DFT results

| Formula | System | Method | Remark | Shift of the vacuum level from the unmodified surface, relative to the potential deep in the slab [eV] |
|---|---|---|---|---|
| amorphous HfO2 with 6.7 OH per nm², after replacing 6.7 OH per nm² by Cl | 1.20 nm² cell | r2SCAN+rVV10 | a rebuilt layer, which a real surface needn't reach; one patch of a glass that a learned potential made | 2.23 |
| OH-terminated a-Al2O3 (rearranged) after substitution of Cl for 3.6 OH per nm² | surface unit cell of 1.11 nm² | RPBE//r2SCAN+rVV10 | a rebuilt layer, which a real surface needn't reach; one patch of a glass that a learned potential made | 2.30 |
| initially bare wurtzite ZnO(10-10), after replacing 0.7 O per nm² by 2 Br each | 1.34 nm² cell | r2SCAN+rVV10 | - | 0.26 |
| hydroxyl-terminated anatase-phase TiO2(001) carrying 4.7 singly coordinated OH groups per nm², after 3.1 OH groups per nm² were each replaced by one Cl | surface unit cell of 1.28 nm² | r2SCAN+rVV10 | - | 0.67 |